| crystal | case | functional | remark | ¹⁷O quadrupole coupling constant (C_Q) [MHz] |
|---|---|---|---|---|
| amorphous InGaZnO4 of low density (5.24 g/cm³) | O atom (bonded to 2 In and 2 Zn; 3.84 Å from the defect) at an O vacancy holding two H (charge +2; as one H on metal and a hydroxyl; the missing O was bonded to 2 Ga and 1 Zn; nearest metals Ga at 1.9 Å, Ga at 1.9 Å, Zn at 2.6 Å, In at 3.6 Å and Ga at 3.8 Å) | LAK on r2SCAN geometries | such values missed their lab check; a learned potential made the glass | -1.33 |